Computed values

When a C atom (in C2H8NSi; bonded to 2 H, N and C) of the adsorbed product of the step O-SiH2(NEt2)* → O-SiH2(NHEt)* + CH2=CH2 (earlier: SiH2(NEt2)2 binds at O-H and loses NEt2 as HNEt2) on SiO2(101) (α-cristobalite, single SiOH: 4.9 nm⁻²) (coverage 0.61 per nm²) is calculated with r²SCAN+rVV10 (remark: the product may have lower forms), the shortest bond length C-H is 1.09 Å, the longest bond length C-H is 1.10 Å, the bond length C-N is 1.48 Å, the bond length C-C is 1.52 Å and the height above the adsorbate-free surface's top heavy atom is 2.4 Å.